Simulation summary

According to optB88-vdW on rev-vdW-DF2 geometries, an ordered monolayer of the amine C6H7N (R-NH2 → RNH2*, R = phenyl) on unmodified platinum (111) (packing density 3.75 molecules/nm², 1 per supercell) (remark: not checked against measurements) has a reaction energy per molecule relative to the uncoated surface and gas-phase molecules (negative = favorable) of -1.31 eV. At the optB88-vdW on rev-vdW-DF2 geometries level, an ordered monolayer of the carboxylic acid C9H18O2 (R-COOH → RCOO* + H*, R = octyl, H* on a surface anion) on clean alpha-Al₂O₃ (1-102) (packing density 2.74 molecules/nm², 2 per supercell) (remark: not checked against measurements) shows a reaction energy per molecule relative to the uncoated surface and gas-phase molecules (negative = favorable) of -3.83 eV. At the r2SCAN+rVV10 on rev-vdW-DF2 geometries level, an ordered monolayer of the carboxylic acid C7H6O2 (R-COOH → RCOO* + H*, R = phenyl, H* on a surface anion) on bare rutile SnO₂(110) (packing density 4.66 molecules/nm², 2 per supercell) (remark: not checked against measurements; sensitive to the slab's thickness) shows a reaction energy per molecule relative to the uncoated surface and gas-phase molecules (negative = favorable) of -2.56 eV. According to r2SCAN+rVV10 on rev-vdW-DF2 geometries, an ordered monolayer of the carboxylic acid C12H22O2 (R-COOH → RCOO* + ½ H2, R = undec-10-enyl) on clean (110) facet of RuAl (packing density 3.99 molecules/nm², 1 per supercell) (remark: not checked against measurements; r2SCAN+rVV10's magnetism here may be an artefact) has a reaction energy per molecule relative to the uncoated surface and gas-phase molecules (negative = favorable) of -2.19 eV and a surface work function prior to functionalisation of 4.80 eV. According to rev-vdW-DF2, an ordered monolayer of the thiol C4H10S (R-SH → RS* + H*, R = butyl, H* on a surface anion) on bare tetragonal SrTiO3(001), TiO2-ended (packing density 4.95 molecules/nm², 3 per supercell) (remark: not checked against measurements; protons moved, so the layer isn't quite the equation's product) has a reaction energy per molecule relative to the uncoated surface and gas-phase molecules (negative = favorable) of -1.32 eV and an energy change per unit area on reaction of the gas with the uncoated surface (negative if energy is released) of -6.6 eV/nm². According to rev-vdW-DF2, an ordered monolayer of the carboxylic acid C7HF5O2 (R-COOH → RCOO* + H*, R = pentafluorophenyl, H* on a surface anion) on clean monoclinic ZrO₂(-111) (packing density 2.25 molecules/nm², 1 per supercell) (remark: not checked against measurements) has a reaction energy per molecule relative to the uncoated surface and gas-phase molecules (negative = favorable) of -2.67 eV and an energy change per unit area on reaction of the gas with the uncoated surface (negative if energy is released) of -6.0 eV/nm². According to rev-vdW-DF2, an ordered monolayer of the sulfonic acid C4H10O3S (R-SO3H → RSO3* + H*, R = butyl, H* on a surface anion) on bare MgO(100) (3.79 molecules per nm², 1 per cell) (remark: not checked against measurements) has a reaction energy per molecule relative to the uncoated surface and gas-phase molecules (negative = favorable) of -1.93 eV and an energy change per unit area on reaction of the gas with the uncoated surface (negative if energy is released) of -7.3 eV/nm². According to optB88-vdW on rev-vdW-DF2 geometries, an ordered monolayer of the sulfonic acid C8H18O3S (R-SO3H → RSO3* + ½ H2, R = octyl) on unmodified rhodium (111) (packing density 4.02 molecules/nm², 1 per supercell) (remark: not checked against measurements) has a reaction energy per molecule relative to the uncoated surface and gas-phase molecules (negative = favorable) of -2.06 eV. At the r2SCAN+rVV10 on rev-vdW-DF2 geometries level, an ordered monolayer of the phosphonic acid C6H7O3P (R-PO(OH)2 → RPO3H* + ½ H2, R = phenyl) on unmodified niobium (110) (packing density 4.34 molecules/nm², 2 per supercell) (remark: not checked against measurements) shows a reaction energy per molecule relative to the uncoated surface and gas-phase molecules (negative = favorable) of -3.62 eV and a surface work function prior to functionalisation of 4.68 eV. According to rev-vdW-DF2, an ordered monolayer of the thiol C6HF5S (R-SH → RS* + ½ H2, R = pentafluorophenyl) on unmodified tantalum (110) (packing density 3.72 molecules/nm², 2 per supercell) (remark: not checked against measurements; a packing with broken molecules is lower, so the layer may not last) has a reaction energy per molecule relative to the uncoated surface and gas-phase molecules (negative = favorable) of -2.95 eV and an energy change per unit area on reaction of the gas with the uncoated surface (negative if energy is released) of -11.0 eV/nm². According to BEEF-vdW on rev-vdW-DF2 geometries, an ordered monolayer of the alcohol C10H5F17O (R-OH → RO* + ½ H2, R = 1H,1H,2H,2H-perfluorodecyl) on unmodified ruthenium (0001) (packing density 2.27 molecules/nm², 1 per supercell) (remark: not checked against measurements) has a reaction energy per molecule relative to the uncoated surface and gas-phase molecules (negative = favorable) of -1.14 eV and a surface work function prior to functionalisation of 5.23 eV. At the BEEF-vdW on rev-vdW-DF2 geometries level, an ordered monolayer of the thiol C2H6S (R-SH → RS* + H*, R = ethyl, H* on a surface anion) on bare rutile TiO₂(110) (packing density 5.23 molecules/nm², 2 per supercell) (remark: not checked against measurements; sensitive to the slab's thickness; not every molecule is bonded to the surface; protons moved, so the layer isn't quite the equation's product) shows a reaction energy per molecule relative to the uncoated surface and gas-phase molecules (negative = favorable) of -0.46 eV. According to BEEF-vdW on rev-vdW-DF2 geometries, an ordered monolayer of the thiol C11H25NS (R-SH → RS* + ½ H2, R = 11-aminoundecyl) on clean (100) facet of TiN (packing density 3.74 molecules/nm², 1 per supercell) (remark: not checked against measurements) has a reaction energy per molecule relative to the uncoated surface and gas-phase molecules (negative = favorable) of -1.34 eV and a surface work function prior to functionalisation of 3.15 eV. At the r2SCAN+rVV10 on rev-vdW-DF2 geometries level, an ordered monolayer of the amine C12H27N (R-NH2 → RNH2*, R = dodecyl) on unmodified gold (111) (packing density 3.92 molecules/nm², 2 per supercell) (remark: not checked against measurements; without the herringbone reconstruction) shows a reaction energy per molecule relative to the uncoated surface and gas-phase molecules (negative = favorable) of -1.60 eV and a surface work function prior to functionalisation of 5.30 eV.